First-principles data

When a neutral Tb vacancy in TbSnGe in Cmcm (Tb-rich) is calculated with r²SCAN, the defect formation energy without geometry optimisation is 4.42 eV.
We ran r²SCAN on the point defect Vac_F^{×} in F6 O9 Si2 Ti1 Y4 in Cmcm, #63 (F-rich growth conditions, 4c site at fractional coordinates (0, 0.3, 0.25)) and found that its defect formation energy without geometry optimisation is 5.76 eV.
We ran r²SCAN on the point defect Vac_As^{×} in niobium arsenide (NbAs) in I4_1md, #109 (As-rich chemical potentials) and found that its defect formation energy without geometry optimisation is 4.44 eV and its total moment difference (final − initial) is 0.0 μB.
When the point defect Vac_Y^{×} in tetragonal yttrium dicarbide in I4/mmm, #139 (Y-rich chemical potentials) is calculated with r²SCAN, the defect formation energy without geometry optimisation is 5.11 eV.
We ran r²SCAN on the point defect Vac_Pd^{×} in La2 Pd1 Zn3 in Pmm2, #25 (Pd-rich chemical potentials) and found that its defect formation energy without geometry optimisation is 2.12 eV and its total moment difference (final − initial) is 0.0 μB.
We ran r²SCAN on the point defect Va_O^{×} in columbite-type magnesium metavanadate in Pbcn, #60 (8d site (0.25, 0.36, 0.4), O-rich conditions) and found that its defect formation energy without geometry optimisation is 4.72 eV and its total moment difference (final − initial) is 2 μB.
We ran r²SCAN on a neutral Cu vacancy in Cu3SbSe4 in I-42m (site 2a at 0 0 0, Cu-rich) and found that its defect formation energy without geometry optimisation is 0.57 eV and its total moment difference (final − initial) is 0.0 μB.
When the point defect Vac_Rb^{×} in Cu1 O1 Rb1 in I4/mmm, #139 (Rb-rich chemical potentials) is calculated with r²SCAN, the defect formation energy without geometry optimisation is 2.77 eV and the total moment difference (final − initial) is 1 μB.
We ran r²SCAN on the point defect Vac_In^{×} in bixbyite indium oxide (24d site (0.28, 0, 0.25), In-rich conditions) and found that its defect formation energy without geometry optimisation is 10.41 eV and its total moment difference (final − initial) is 1 μB.
We ran r2SCAN+rVV10 on the point defect Vac_In^{×} in defect chalcopyrite zinc indium selenide (In-rich growth conditions, 2c site at fractional coordinates (0, 0.5, 0.25)) and found that its defect formation energy without geometry optimisation is 4.95 eV and its total moment difference (final − initial) is 1 μB.
When the point defect Vac_Y^{×} in orthorhombic lanthanum yttrium oxide (Y-rich chemical potentials) is calculated with r²SCAN, the defect formation energy without geometry optimisation is 15.55 eV and the total moment difference (final − initial) is 1 μB.
When the point defect Vac_Ni^{×} in Ce1 Mg1 Ni4 in F-43m, #216 (Ni-rich chemical potentials) is calculated with r²SCAN, the defect formation energy without geometry optimisation is 1.89 eV and the total moment difference (final − initial) is 0.0 μB.
We ran r²SCAN on a neutral Ge vacancy in Fe2AlGe in Fm-3m (Ge-rich) (remark: ends as Fe on Ge's site beside a vacancy of Fe) and found that its defect formation energy without geometry optimisation is 2.36 eV and its total moment difference (final − initial) is 0.4 μB.
We ran r²SCAN on the point defect Vac_Mg^{×} in Al18 Mg3 Mo2 in Fd-3m, #227 (Wyckoff position 8a at (0.12, 0.12, 0.12), Mg-rich limit) and found that its defect formation energy without geometry optimisation is 0.06 eV and its total moment difference (final − initial) is 0.0 μB.
We ran r²SCAN on the point defect Vac_Ca^{×} in Ca4 In2 N1 in I4_1/amd, #141 (in the calcium-rich limit, 8e position at fractional coordinates 0, 0.25, 0.79) and found that its defect formation energy without geometry optimisation is 3.03 eV.
We ran r²SCAN on a neutral Cd vacancy in Mg30CdZnO32 in P4/mmm (Cd-rich) and found that its defect formation energy without geometry optimisation is 4.60 eV.
We ran r²SCAN on the point defect Vac_O^{×} in cordierite (Mg2Al4Si5O18) (8l Wyckoff site, x = 0.08, y = 0.66, z = 0, oxygen-rich) and found that its defect formation energy without geometry optimisation is 6.84 eV and its total moment difference (final − initial) is 0.0 μB.
When a neutral Ag vacancy in alpha′-Ag3In in Pm-3m (Ag-rich) is calculated with r²SCAN, the defect formation energy without geometry optimisation is 0.59 eV and the total moment difference (final − initial) is 0.0 μB.
When the point defect Vac_Sc^{×} in scandium oxysulfide (Sc2O2S) in P6_3/mmc, #194 (Sc-rich chemical potentials) is calculated with r²SCAN, the defect formation energy without geometry optimisation is 12.29 eV.
We ran r²SCAN on the point defect Vac_Nb^{×} in La1 Nb1 O6 Te1 in P-1, #2 (Wyckoff 2i, x = 0.32, y = 0.04, z = 0.8, niobium-rich growth) and found that its defect formation energy without geometry optimisation is 18.88 eV and its total moment difference (final − initial) is 1 μB.
We ran r²SCAN on the point defect Vac_Se^{×} in stannite copper manganese tin selenide (Se-rich chemical potentials) and found that its defect formation energy without geometry optimisation is 3.08 eV and its total moment difference (final − initial) is 0.0 μB.
When a neutral Sn vacancy in HoAuSn in F-43m (Sn-rich) is calculated with r²SCAN (remark: ends as Au on Sn's site beside a vacancy of Au), the defect formation energy without geometry optimisation is 3.84 eV and the change in total magnetic moment excluding 4f moments is 0.0 μB.
When a neutral Ir vacancy in CsCl-type IrGa in Pm-3m (Ir-rich) is calculated with r²SCAN, the defect formation energy without geometry optimisation is 0.37 eV and the total moment difference (final − initial) is 0.0 μB.
We ran r²SCAN on the point defect Vac_Sr^{×} in O6 Sc2 Sr3 in I4/mmm, #139 (in the strontium-rich limit, 4e position at fractional coordinates 0, 0, 0.18) and found that its defect formation energy without geometry optimisation is 9.54 eV.
When the point defect Vac_C^{×} in perovskite Ti3AlC (C-rich chemical potentials) is calculated with r²SCAN, the defect formation energy without geometry optimisation is 2.58 eV and the total moment difference (final − initial) is 0.0 μB.
We ran r2SCAN+rVV10 on the point defect Vac_Se^{×} in gray selenium (Se-rich chemical potentials) and found that its defect formation energy without geometry optimisation is 1.65 eV and its total moment difference (final − initial) is 0.0 μB.
When the point defect Vac_Zr^{×} in Ge1 Zr3 in P4_2/n, #86 (Wyckoff position 8g (0.03, 0.57, 0.24), Zr-rich limit) is calculated with r²SCAN, the defect formation energy without geometry optimisation is 2.91 eV and the total moment difference (final − initial) is 0.2 μB.
When the point defect Vac_B^{×} in B4 Ru1 U1 in Cmmm, #65 (4j, frac. coords. 0 0.41 0.5, μ_B at the B-rich limit) is calculated with r²SCAN, the defect formation energy without geometry optimisation is 1.97 eV and the total moment difference (final − initial) is 0.2 μB.
We ran r²SCAN on a neutral O vacancy in Mg3ZnO4 in Cm (site 2a at 0.3 0 0.3, O-rich) and found that its defect formation energy without geometry optimisation is 5.49 eV and its total moment difference (final − initial) is 0.0 μB.
We ran r²SCAN on the point defect Vac_Ni^{×} in Ni2 Sb1 Zr1 in P6_3/mmc, #194 (Ni-rich chemical potentials) and found that its defect formation energy without geometry optimisation is 0.78 eV and its total moment difference (final − initial) is 0.0 μB.
We ran r²SCAN on the point defect Vac_Se^{×} in Gd3 N1 O1 Se2 in C2/m, #12 (Wyckoff 4i, x = 0.21, y = 0, z = 0.15, selenium-rich growth) and found that its defect formation energy without geometry optimisation is 4.73 eV and its total moment difference (final − initial) is 0.0 μB.
When the point defect Vac_O^{×} in Aurivillius-phase Bi2W2O9 in Pbcn, #60 (8d site (0.25, 0.01, 0.41), O-rich conditions) is calculated with r²SCAN, the defect formation energy without geometry optimisation is 4.23 eV and the total moment difference (final − initial) is 0.0 μB.